optB86b-vdW run on bilayer of α-In2Se3 (fourfold side up) on α-In2Se3 (fourfold side down) midway between AbBcA BaCcB and AbBcA CbAaC stacking, biaxially strained by -2%, stacking written from the bottom layer up, anion sites capitalized (remark: not checked against measurements; a layer's own planes slip at some shifts, so it may keep its form only by symmetry; sensitive to the choice of valence shells) finished: total energy relative to the AbBcA BaCcB stacking = 20.89 meV per unit cell, vertical separation between the closest atomic planes of neighboring layers = 3.118 Å